{"formula": "a single Rh adatom on Si(111), with one F on each top Si atom", "xc": "r2SCAN+rVV10", "remark": "the adatom is metastable, as it's lower once it enters or rearranges the surface; it lies within the top layers, so is no ordinary adatom; may depend on the cell and k-mesh; an idealized termination", "z_ad − z_top(clean) at the lowest-energy site [Å]": -2.13}